Formula	Symmetry	Case	Method	Remark	Calculated bandgap [eV]	observed
rock-salt InN	Fm-3m	-	HSE12	-	1.4	InN (phase not stated): band gap 0.7 eV (298 K, low doping, approximate)
BeZn$_3$Se$_4$	R3m	(11$\bar{2}$0)-oriented surface, 5.8 Å film	DFT-PBEsol	-	1.9	-
W$_3$RuIr$_2$	P4/mmm	(1 0 1)-oriented surface, 10.7 Å film	DFT-HSE06	-	0.0	-
In$_2$Ga$_3$As$_3$Sb$_2$	Imm2	(1 0 0)-oriented surface, 8.5 Å film	DFT-HSE06	-	1.4	-
RuNi4Al5	C2/m	(110) surface, 7.7 Å film	HSE12s	-	0.0	-
ordered Cd$_{0.25}$Hg$_{0.75}$Se	Pmn2$_1$	-	DFT-r2SCAN	-	0.0	-
Sc$_3$Rh$_2$Ag	P4/mmm	(1 1 0)-oriented surface, 6.8 Å film	DFT-PBEsol	-	0.0	-
Cr2Mn	P-3m1	(0001) surface, 12.2 Å film	DFT-HSE06	doubtful	0.0	-
KLi2AsBr6	R-3	(11-20) surface, 6.7 Å film	HSEsol	-	3.8	-
SbSe2	P-3m1	-	r²SCAN+D3(BJ)	-	0.0	-
Sr$_2$Cu	I4/mmm	(1 1 0)-oriented surface, 8.0 Å film	HISS	-	0.0	-
MgY$_2$Se$_3$	-	(001)-cut slab, about 9 Å thick (on the ordered crystal's own axes), with Lu for the outermost Y	HISS	-	0.0	-
Pb$_5$SnTe$_6$	C2/m	(0 1 0)-oriented surface, 20.4 Å film	DFT-HSE06	-	0.8	-
Y$_5$Ir$_2$	C2/c	(0 0 1)-oriented surface, 10.6 Å film	DFT-HSE06	-	0.0	-
zinc monoxide (ZnO)	Pnma	(1 0 0)-oriented surface, 8.5 Å film	DFT-PBEsol	-	1.2	bulk ZnO (hexagonal): band gap 3.3 eV (298 K, direct, approximate)
Rb$_2$AlInAs$_2$O	P1	-	DFT-HSE06	-	2.0	-
WRh$_8$	-	(110)-cut slab, about 11 Å thick ({100} on the underlying cubic axes)	vdW-DF-cx	-	0.0	-
CoNi3Cu2	P-3m1	(0001) surface, 6.1 Å film	PBEsol+DMFT	-	0.0	-
In$_2$Ga$_2$P$_3$As	P3m1	(11$\bar{2}$0)-oriented surface, 10.1 Å film	mBEEF	-	1.6	-
ZrTiN	Pmmn	(0 1 0)-oriented surface, 10.3 Å film	r²SCAN+SOC	-	0.0	-
ScRhAu$_2$	I4/mmm	-	DFT-HSE06	-	0.0	-
MnFeGa	I4mm	-	DFT-HSE06	-	0.0	-
NiAg$_8$	I4/mmm	-	DFT-PBEsol	-	0.0	-
MgNi$_6$Ge$_6$	P6/mmm	(10$\bar{1}$1)-oriented surface, 11.4 Å film	HISS	-	0.0	-
AgPSe	Pnma	(1 0 0)-oriented surface, 6.1 Å film	HISS+SOC	doubtful	0.2	-
Fe$_5$Sb$_4$	Imm2	-	DFT-HSE06	-	0.0	-
RuIn$_3$	-	(100)-cut slab, about 10 Å thick, with Ga for the outermost In	DFT-PBEsol	-	0.0	-
YAgSe$_2$	P$\bar{3}$m1	(11$\bar{2}$0)-oriented surface, 12.1 Å film	DFT-HSE06	-	2.4	-
GaTeSiAs	P3m1	-	optB86b-vdW	-	0.3	-
AgInSn$_2$	P4/mmm	(1 1 0)-oriented surface, 9.3 Å film	DFT-r2SCAN	-	0.0	-
ZrSnO$_4$	I$\bar{4}$m2	(1 0 0)-oriented surface, 7.9 Å film	r²SCAN+D3(BJ)-ATM	-	3.4	-
MoSeTe	P6$_3$mc	two-dimensional crystal, 2 layers	rev-vdW-DF2	-	0.8	-